the gas-phase reaction SiHCl3 + HF → SiFCl3 + H2 by ωB97M-V//PBE0-D3(BJ) -> ΔH(298 K) of reaction -125.9 kJ mol⁻¹, G(products) − G(reactants) at 298 K and 1 bar -118 kJ mol⁻¹, G(products) − G(reactants) at 500 K and 1 bar -113 kJ mol⁻¹, G(products) − G(reactants) at 700 K and 1 bar -109 kJ mol⁻¹